First-principles data

crystal & space group & system & theory & remark & result \\
\hline
the aqueous cleavage of the Ge-Si bond of Ge(SiH3)(OH)F-SiH3 (a cluster model of SiGe) by HF & - & 3 further explicit waters, etchant at 1 mol/L, associative path & r2SCAN-D4/SMD//B3LYP-D4 & this method missed its lab check & Gibbs free energy of the reactant complex relative to the separated reactants at 25 °C 15.1 kJ mol⁻¹; G$_{rel}$ of the 1st intermediate (adduct, T = 25 °C, referenced to separated reactants) 20.7 kJ mol⁻¹; ΔG of TS2 vs. separated reactants (Ge–Si cleavage, 25 °C) 151.7 kJ mol⁻¹; G(INT2) − G(separated reactants) at 25 °C (bond broken, new group on the center) 138.8 kJ mol⁻¹; Gibbs free energy of TS3 (2 H transfers) relative to the separated reactants at 25 °C 140.9 kJ mol⁻¹; ΔG of the product complex vs. separated reactants (25 °C) -12.1 kJ mol⁻¹ \\
HfB$_2$ & P6/mmm & migration of the C interstitial, easiest diffusion direction, lying in (001) & PBEsol + harmonic transition-state theory on rescaled r2SCAN geometries and vibrations & not checked against measurements; most of the impurity would be trapped at vacancies, so a measured diffusivity would be lower & log10 of the diffusion coefficient in m²/s at 100 °C -23.0; log10 of the diffusion coefficient in m²/s at 400 °C -15.6; log10 of the diffusion coefficient in m²/s at 800 °C -12.1; Arrhenius activation energy E$_a$ of diffusion at 400 °C 1.24 eV; log10 of the diffusion pre-exponential factor D$_0$ (m²/s) at 400 °C -6.3 \\
solid C7H20BNSi (SMILES [BH3-][N+]1([Si](C)(C)C)CCCC1) & - & molecular crystal, space group P21/c, 4 formula units per primitive cell & PBE0-D4//rev-vdW-DF2 & the same calculation in rev-vdW-DF2 missed its lab check on differences between like compounds & E$_{sub}$ (no ZPE or thermal corrections) 88.0 kJ mol⁻¹; heat of sublimation at 298 K 83.1 kJ mol⁻¹; D4 dispersion contribution to the static sublimation energy 79.3 kJ mol⁻¹ \\
polar orthorhombic (Pca21) ZrO2 with Al on 3.12% of the cation sites and H on 1.56% of the anion sites & - & stress-free, one quasi-random Zr31AlO63H cell & r2SCAN+rVV10 & - & mean static relative permittivity at constant strain 25.0; static dielectric constant for E ∥ a (long axis), clamped cell 21.0; static relative permittivity ε$_r$ along the b axis at constant strain 26.7; static dielectric tensor component ε$_{33}$ at fixed strain, with 3 along the polar axis c 27.1 \\